Q: What does LAK ΔSCF on r2SCAN geometries give for a Zn atom (with a share of the trapped electrons; neighbours O at 1.96, 2.21 and 2.31 Å; nearest metal Zn at 2.53 Å; 1.57 Å from the defect) at an O vacancy with one H 3.4 Å away (charge -1; as H on metal; the missing O was bonded to 2 Ga and 2 Zn; the metals nearest to the vacant site are Zn at 1.3 Å, Zn at 1.6 Å, Ga at 2.3 Å, In at 2.8 Å and Ga at 3.2 Å) in amorphous InGaZnO4 generated with a cooling rate of 3 K/ps (remark: not checked against measurements; a learned potential made the glass; it may ionize in a larger cell; metals trap two of the electrons, and in HSE06 such forms are almost never as stable as charge +1; without the cell's charged background, about 0.2 eV higher per unit of positive charge)?
A: The Zn 2p core-level binding energy shift relative to the Zn average in the defect-free film is -0.23 eV.